Simulation summary

According to r²SCAN+rVV10, the reaction [C2H5O]* + Mo(PhEt)2 → [C2H5O]Mo(PhEt)* + PhEt (Mo(PhEt)2 = bis(ethylbenzene)molybdenum) at a full inhibitor layer of ethanol (bound by EtOH + OH* → C2H5O* + H2O; 5.4 per nm²) on a-Al2O3 with a surface OH coverage of 7.2 per nm² (1.11 nm² surface unit cell) (remark: not checked against measurements; an unconfirmed saddle; one patch of a glass that a learned potential made; the slab has a lower form) has a transition-state energy (relative to the separated reactants) of 2.03 eV.

According to rev-vdW-DF2//r²SCAN+rVV10, the reaction [C6H5N]H* + MoOF4 → [C6H5N]MoOF3* + HF at a full inhibitor layer of aniline (bound by aniline → C6H6N* + ½ H2; 2.6 per nm²) on bare Mo(110) slab (1.54 nm² surface unit cell) (remark: not checked against measurements) has a transition-state energy (relative to the separated reactants) of 0.46 eV, a reaction energy (from the separated reactants to the adsorbed products) of -0.80 eV and a reaction energy (from the separated reactants to the separated products) of -0.17 eV.